[PBE+U] Cs2CrGe3O9 (No. 2): maximum atom-resolved spin moment = 2.120 μB
[HSE06 hybrid DFT] VNbO4 (P21): maximum atom-resolved spin moment = 1.823 μB